Calculated properties

orthorhombic Hf₂B₃ (Cmcm, orthorhombic) / r²SCAN / average QTAIM atomic volume of Hf 12.7 Å^3 / average QTAIM atomic volume of B 10.0 Å^3
L10 PtZn / r²SCAN / average QTAIM atomic volume of Pt 18.2 Å^3 / average QTAIM atomic volume of Zn 10.1 Å^3
hexagonal AmCu₂ (P6/mmm, hexagonal) / r²SCAN / average QTAIM atomic volume of Am 22.2 Å^3 / average QTAIM atomic volume of Cu 17.8 Å^3
rhombohedral BiScF₆ (R-3, rhombohedral) / r²SCAN / average QTAIM atomic volume of Bi 17.9 Å^3 / average QTAIM atomic volume of Sc 8.2 Å^3 / average QTAIM atomic volume of F 17.6 Å^3
orthorhombic ScOCl (scandium oxychloride) (Pmmn, orthorhombic) / r2SCAN+rVV10 / average QTAIM atomic volume of Sc 8.9 Å^3 / average QTAIM atomic volume of O 14.2 Å^3 / average QTAIM atomic volume of Cl 32.0 Å^3
Sc8AsTe4Se3 (R-3m) / r²SCAN / average QTAIM atomic volume of Sc 12.0 Å^3 / average QTAIM atomic volume of As 31.0 Å^3 / average QTAIM atomic volume of Te 37.3 Å^3 / average QTAIM atomic volume of Se 29.9 Å^3
monoclinic Ca₃V₂Si₄O₁₄ (C2/c, monoclinic) / r2SCAN+U / average QTAIM atomic volume of Ca 12.3 Å^3 / average QTAIM atomic volume of V 8.1 Å^3 / average QTAIM atomic volume of Si 2.8 Å^3 / average QTAIM atomic volume of O 14.7 Å^3
orthorhombic Zr₂MoO₄(PO₄)₂ (zirconium molybdate phosphate) (Pbcn, orthorhombic) / r²SCAN / average QTAIM atomic volume of Zr 10.2 Å^3 / average QTAIM atomic volume of Mo 11.6 Å^3 / average QTAIM atomic volume of P 2.8 Å^3 / average QTAIM atomic volume of O 17.9 Å^3
triclinic Cu₂SnV₃(PO₄)₆ (P1, triclinic) / r2SCAN+U / average QTAIM atomic volume of Cu 12.9 Å^3 / average QTAIM atomic volume of Sn 9.5 Å^3 / average QTAIM atomic volume of V 7.1 Å^3 / average QTAIM atomic volume of P 2.8 Å^3 / average QTAIM atomic volume of O 15.2 Å^3
monoclinic PtSbSe₄ (C2/m, monoclinic) / r2SCAN+rVV10 / average QTAIM atomic volume of Pt 17.7 Å^3 / average QTAIM atomic volume of Sb 19.7 Å^3 / average QTAIM atomic volume of Se 26.6 Å^3
orthorhombic BaBi₂S₄ (Cmcm, orthorhombic) / r2SCAN+rVV10 / average QTAIM atomic volume of Ba 26.5 Å^3 / average QTAIM atomic volume of Bi 21.9 Å^3 / average QTAIM atomic volume of S 30.0 Å^3
orthorhombic Y₆PtZn₅ (Cmmm, orthorhombic) / r²SCAN / average QTAIM atomic volume of Y 16.9 Å^3 / average QTAIM atomic volume of Pt 33.3 Å^3 / average QTAIM atomic volume of Zn 26.5 Å^3